Calculated properties

With TASK, we obtain for Pt_Al in silver aluminate (AgAlO2) (P6_3/mmc) (12.5% Pt substitution) (remark: doubtful: the moment doesn't fit the electron count, so bands are partly filled on this k-mesh) a net spin moment of the cell of 0.580 μB and a largest spin moment on one atom of 0.299 μB.